Calculated properties

We ran PET-MAD on Ca2Pd3PtAs3 (space group #44) (temperature: 800) and found that its average coefficient of linear thermal expansion between 300 K and 800 K from MD simulations using a universal machine-learning potential is 14.9 ppm/K.
We ran PET-MAD, by classical dynamics on BiSn2Te2 (space group #139) (temperature: 800) and found that its average coefficient of linear thermal expansion between 300 K and 800 K from MD simulations using a universal machine-learning potential is 22.6 ppm/K.